reaction Ru(EtCp)2* + O* → Ru(EtCp)* + cyclo[C(CH2CH3)(O)CHCHCHCH]* on Ru(0001) precovered with 5.0 O per nm², A = 1.59 nm² by harmonic transition-state theory on optB88-vdW//rev-vdW-DF2 (remark: the same calculation in rev-vdW-DF2 missed its lab check on clean surfaces' barriers; DFT didn't follow the whole path; may be too fast, as any rise to the separated fragments isn't counted) → log10 of the site-normalized forward rate constant in s⁻¹ at unit coverages, 200 °C -9.4, log10 of the site-normalized forward rate constant in s⁻¹ at unit coverages, 300 °C -5.6, log10 of the site-normalized forward rate constant in s⁻¹ at unit coverages, 400 °C -3.0
one B atom filling a single Si vacancy in the uppermost plane of the Ni/Si-terminated NiSi (111) facet, lattice constants ordered b < a < c by rev-vdW-DF2 (remark: this method missed its lab check on pure metals) → B-on-Si defect formation energy E_f (chemical potentials: gas-phase BH3 − 3/2 H2 for B, elemental solid for Si) -0.21 eV, segregation energy E_seg with respect to the same type of site at a depth of 4.9 Å (negative if this site is favoured) -0.46 eV
3C-SiC (F-43m), Nb on C's site, charge +1, Nb relaxed off the site, no free-carrier scattering by r²SCAN + T-matrix and Boltzmann transport (remark: this method missed its lab check on dopants that give free carriers; the defect's scattering is probably a little low; may not be converged in the phonon mesh) → κL at room temperature with 1 × 10¹⁷ defects/cm³ 500 W m-1 K-1, phononic thermal conductivity at room temperature with 1 × 10¹⁸ defects per cubic centimeter 464 W m-1 K-1, phononic thermal conductivity at room temperature with 1 × 10¹⁹ defects per cubic centimetre 341 W m-1 K-1, lattice thermal conductivity κL (300 K, 1e20 defects/cm³) 164 W m-1 K-1
HfSiO4 (I41/amd), B on Si's site, charge 0, spin 1/2, about Cs symmetry, nucleus: O with 1 B at 1.45 Å and 2 Hf at 2.14 to 2.22 Å, 2.5 Å from the atom with the most spin, mean of 2 alike by HSE06 hybrid DFT → isotropic ¹⁷O hyperfine constant A_iso -3.96 MHz, A_dip(¹⁷O) (A∥ = A_iso + 2A_dip) -7.87 MHz, ¹⁷O quadrupole coupling constant -4.01 MHz, asymmetry parameter η 0.51, integrated spin magnetization in the atom's Voronoi volume 0.043 electrons, atomic s spin population ρs (PAW sphere) 0.001 electrons
MoF adsorbed on Mo(110) precovered with 7.1 N per nm², 1.12 nm² cell by optB88-vdW//rev-vdW-DF2 (remark: the same calculation in rev-vdW-DF2 missed its lab check on clean surfaces) → formation energy referenced to solid Mo and gas-phase HF and H2 -0.96 eV, change in adsorbate binding energy from the clean surface (positive = weakened, negative = strengthened) -0.47 eV
nitrided SiO2 on Si(001), O atom (bonded to 2 Si at 1.60 to 1.61 Å with an angle of 133°; 5.4 Å into the amorphous SiO2 from the interface) in a stack by PBEsol ΔSCF on HSE06 geometries (remark: atoms' shifts narrowly missed their lab check; one small model of the interface) → EB − ⟨EB⟩ for O 1s (average taken inside the amorphous SiO2) 0.01 eV, O 1s XPS shift (initial-state part, referenced to the average peak position inside the amorphous SiO2 film) -0.01 eV, electronic relaxation contribution to the O 1s BE shift from the average over interior oxygen atoms of the amorphous SiO2 0.02 eV
KNb4O6 (P4/mmm), relaxed using the r2SCAN functional by r²SCAN+SOC → ballistic conductance per unit area across the (001) plane 0.339 ×10¹⁵ S/m², ballistic conductance per unit area across the (100) plane 0.372 ×10¹⁵ S/m², ballistic conductance per unit area across the (110) plane 0.324 ×10¹⁵ S/m², ballistic conductance per unit area across the (101) plane 0.393 ×10¹⁵ S/m², ballistic conductance per unit area across the (111) plane 0.355 ×10¹⁵ S/m²
Heusler Pd2ScAl (Fm-3m), relaxed using the r2SCAN functional by HSE06 hybrid DFT (remark: the lattice has imaginary phonons at 295 K in one or more functionals) → ballistic conductance per unit area across the (001) plane 0.699 ×10¹⁵ S/m², ballistic conductance per unit area across the (110) plane 0.793 ×10¹⁵ S/m², ballistic conductance per unit area across the (111) plane 0.858 ×10¹⁵ S/m²
surface reaction SiHF3* → SiF3* + H* on the Si-terminated IrSi(011) surface (axes b < a < c) by r²SCAN+rVV10//rev-vdW-DF2 (remark: the same calculation in rev-vdW-DF2 missed its lab check) → activation energy from the adsorbed reactant 0.02 eV, apparent activation energy relative to the gas-phase reactant -0.30 eV
amorphous In-Ga-Zn-O (In:Ga:Zn = 3:1:1), O atom (bonded to 2 In, 1 Ga and 1 Zn; 3.96 Å from the defect) at an O vacancy (charge +2; the missing O was bonded to 1 In and 2 Ga; nearest metals Ga at 2.0 Å, In at 2.1 Å, Ga at 2.3 Å, Zn at 2.7 Å and In at 3.4 Å) by LAK on r²SCAN geometries (remark: such values missed their lab check; a learned potential made the glass) → C_Q(¹⁷O) -2.34 MHz
RuCl2(CO)3/RuSi(110) (CsCl-type, Ru/Si-terminated) by rev-vdW-DF2 → shortest Ru-Si distance (adsorbate Ru, surface Si) 2.44 Å, shortest adsorbate-surface Ru-Ru bond length 2.92 Å, shortest C-Ru distance (adsorbate C, surface Ru) 2.18 Å, shortest Cl-Ru distance (adsorbate Cl, surface Ru) 2.53 Å, maximum Ru-C bond length within the adsorbate 1.99 Å, maximum C-O bond length within the adsorbate 1.18 Å
second transition state for Si–N bond breaking in aqueous silicon nitride etching by H2O with the aid of H3PO4 (cluster model Si(OH)3-N(SiH3)2), 3 further explicit waters, etchant at 1 mol/L, associative path; at this point: H transfer by ωB97M-V/SMD//B3LYP-D4 → WBI(Si–N_leaving) 0.39, central Si atomic charge (IAO) 1.85 e, charge of the departing N atom in the intrinsic atomic orbital basis -1.09 e
Ge, Cr(Ge), defect charge -1, spin moment 3 μB, concentration 1·10²⁰ cm⁻³, neglecting scattering by free electrons and holes by PBEsol (partly with r²SCAN force constants) + T-matrix and Boltzmann transport (remark: the same calculation in r2SCAN missed its lab check on dopants that give free carriers; leaves out scattering by the defect's spin or reorientation; from a small supercell, whose images affect the defect strongly; the host's gap nearly or wholly closes in this functional) → mode-averaged phonon scattering rate at 0.5 THz due solely to defect-induced mass disorder 0.0011 ns⁻¹, mode-averaged phonon scattering rate at 1 THz due solely to defect-induced mass disorder 0.020 ns⁻¹, mode-averaged phonon scattering rate at 1.5 THz due solely to defect-induced mass disorder 0.17 ns⁻¹, mode-averaged phonon scattering rate at 2 THz due solely to defect-induced mass disorder 1.3 ns⁻¹, mode-averaged phonon scattering rate at 3 THz due solely to defect-induced mass disorder 3.6 ns⁻¹, mode-averaged phonon scattering rate at 4 THz due solely to defect-induced mass disorder 0.77 ns⁻¹
the reactant complex of the gas-phase protolysis InCl3 + HCOOH → In(HCOO)Cl2 + HCl, singlet by ωB97M-V//ωB97X-D3(BJ) (remark: not checked against measurements) → ΔH_298 with respect to the isolated reactants -98.3 kJ mol⁻¹
polar orthorhombic Hf0.75Zr0.25O2 (space group 29) with cation-site Al at 12.5% and compensating O vacancies on 3.12% of the O sublattice, unstressed, one Hf21Zr7Al4O62 special quasi-random structure, single-domain, long axis labelled 1, positive 3 along the polarization relative to the fluorite parent phase by r²SCAN+rVV10 → e33 (clamped-ion) 0.48 C m⁻², internal-strain term of e33 -2.86 C m⁻², C33 (clamped-ion) 443 GPa
the gas-phase ion-pair formation e⁻ + RuH4 → RuH3⁺ (rearranged) + H⁻ + e⁻ by PBE0-D3(BJ)//ωB97X-D3(BJ) (remark: not checked against measurements) → thermochemical onset at 0 K 9.94 eV
chlorine-passivated silicon (111) surface, reaction SiH2(g) + Cl* → SiH2Cl* (insertion in a surface bond) at a surface Si atom, surface supercell of 1.15 nm² by HSE06-D3(BJ)//r²SCAN+rVV10 (remark: not checked against measurements; a structure isn't fully relaxed; other bonds change too) → energy of adsorption before reaction, with negative values for bound states -0.85 eV
an extra La atom in hydrogenated amorphous silicon nitride (SiN:H) with 20% H, mean over cells' lowest sites by DD-PBE0 on r²SCAN geometries (remark: not checked against measurements; the glass is a bond-switching model; the guest binds to a flaw of the glass in some cells) → transition level ε(+3/+1) measured from the VBM 2.01 eV
aqueous [IrCl5(H2O)]⁻, octahedral, doublet by ωB97M-V/SMD//B3LYP-D4 with no outer waters → energy of the highest occupied molecular orbital -9.507 eV, energy of the lowest unoccupied molecular orbital (which may be diffuse) -2.746 eV, implicit-solvent free energy of solvation -228.9 kJ mol⁻¹, μ about the COM 8.68 D
HCl(ads) on Al3Ta(110) with Al termination by rev-vdW-DF2 → adsorption-induced change in zero-point energy 0.01 eV, net charge of the adsorbed species by Bader analysis -0.11 e, Δφ on adsorption at 1.4 nm² per adsorbate 0.28 eV, wavenumber of the stiffest harmonic adsorbate mode 2433 cm⁻¹
amorphous Si3N4 with 4.3 NH2 and 4.3 NH per nm², reaction N-H* + Ru(chd)(CO)3 → N-Ru(CO)3(chd·H)* (Ru(chd)(CO)3 = tricarbonyl(1,3-cyclohexadiene)ruthenium), 1.16 nm² cell by HSE06-D3(BJ)//r²SCAN+rVV10 (remark: r2SCAN+rVV10 missed its lab check on barriers; a lower path may exist; its edge-sharing tetrahedra may be unusually reactive; one patch of a glass that a learned potential made; the slab has a lower form) → activation barrier relative to the adsorbed state 2.39 eV, saddle-point energy relative to the isolated reactants 1.49 eV
BaPd2Sb2 (I4/mmm), r2SCAN structure by HSE06 hybrid DFT (remark: without dispersion, so weakly bound layers or chains may lie too far apart) → average carrier speed at the Fermi level 8.93 ×10⁵ m/s
polar orthorhombic (Pca21) Hf0.5Zr0.5O2 with In on 3.12% of the cation sites and Ta on 3.12% of the cation sites, stress-free, one quasi-random Hf15Zr15InTaO64 cell by HSE06 hybrid DFT (remark: not checked against measurements) → bulk modulus (Voigt–Reuss–Hill average) 209 GPa, arithmetic mean of the Voigt and Reuss shear moduli 112 GPa
BN (F-43m), intrinsic stacking fault on (111), periodic images 48 Å apart by HSE06 on r²SCAN geometries (remark: a shift away from the gap comes only from the repetition) → calculated bandgap narrowing 0.000 eV, ΔE_VBM (E_VBM minus that of the perfect crystal) 0.037 eV, conduction band minimum relative to that of the pristine bulk 0.037 eV
MgO, interstitial hydrogen diffusion, path: the lowest for long-range travel, charge +1 by r2SCAN meta-GGA (remark: a rival form or path lies close; not checked against measurements) → diffusion barrier at -1.5% volume change under isotropic (hydrostatic) strain 0.328 eV, diffusion barrier at +1.5% volume change under isotropic (hydrostatic) strain 0.343 eV, migration energy at -2% biaxial strain in the (001) plane for the most favorable orientation 0.295 eV, migration energy at +2% biaxial strain in the (001) plane for the most favorable orientation 0.305 eV, migration energy at -1% strain under uniaxial stress along [110], most favorable orientation 0.294 eV, migration energy at +1% strain under uniaxial stress along [110], most favorable orientation 0.277 eV
O* + NH3* → OH* + NH2* on Si-terminated tetragonal MoSi2(112) by r²SCAN+rVV10//rev-vdW-DF2 (remark: the same calculation in rev-vdW-DF2 missed its lab check; the surface itself rearranges; the barrier may be too low, as DFT didn't follow the whole path; a lower minimum lies just before the saddle) → energy barrier measured from the isolated adsorbed reactants 0.20 eV
gas-phase reaction Si(NMe2)(OMe)3 → SiH(OMe)3 + MeN=CH2 by PBE0-D3(BJ) (remark: not checked against measurements; a structure keeps a stray imaginary mode) → ΔH‡_298K for a single step 319.9 kJ mol⁻¹, entropy change from reactants to transition state at 298 K and 1 bar, one step -16 J/(mol K)
gas-phase protolysis Cu(iPr-amd) + N2H4 → Cu(NH2NH) + HiPr-amd, HiPr-amd: N,N'-diisopropylacetamidine, iPr-amd: N,N'-diisopropylacetamidinate by ωB97X-D3(BJ) → internuclear separation of the reacting Cu–N bond in the first reactant 2.02 Å, Mayer bond order of the reacting Cu-N bond in the first reactant 0.97, Cu Hirshfeld charge (first reactant) 0.36 e, length of the hydrogen–nitrogen bond that reacts in the second reactant 1.02 Å, MBO of the reacting H–N bond in reactant 2 0.99
H interstitial in 5:1:3 (In:Ga:Zn) amorphous In-Ga-Zn oxide, mean over samples, EF = E_CBM, vs. ½H2 by HSE06 hybrid DFT (remark: a learned potential made the glass; not checked against measurements) → ΔEf of the most stable configuration among the sites, q = +1 -1.49 eV, lowest formation energy over sites at charge -1, considering only hydride configurations at -1 0.87 eV
the reaction C2H6* → 2 CH3* on Al-terminated Al3Ti(110) by RPBE//rev-vdW-DF2 → activation energy from the adsorbed reactant 2.90 eV, apparent activation energy relative to the gas-phase reactant 2.98 eV
amorphous carbon-doped silicon oxide (SiCOH) with a methyl/Si molar ratio of one third (represented by Si30C10O55H30), reaction Si-CH3 + HCl → Si-Cl + CH4 of one molecule with one Si-CH3 bond, one representative site, d(Si–C) = 1.83 Å, attacked Si bound to 3 O + 1 C, leaving C to 3 H + 1 Si, ∠Si–C–X = 110°, 110°, 112° by PBE0-D3(BJ) on r²SCAN+rVV10 geometries (remark: the glass is a bond-switching model) → calculated Eg (Γ point, unreacted cell without the molecule) 8.00 eV, calculated supercell band gap at Γ with the unreacted molecule nearby 7.85 eV, calculated HOMO–LUMO gap of the transition-state cell at Γ 6.54 eV, calculated Eg (supercell, Γ, product state) 8.06 eV
the asymmetric 40.5° grain boundary (5 -14 3)/(-5 -13 6) (Σ23) in CsCl-type OsAl by RPBE (remark: not checked against measurements; a lower structure may exist) → grain-boundary energy γGB 1.43 J/m2